compound & symmetry & theory & G-modulus [GPa] & Young modulus [GPa] \\
\hline
OsTeSe & Pca2_1, no. 29 & r2SCAN meta-GGA & 104 & 254 \\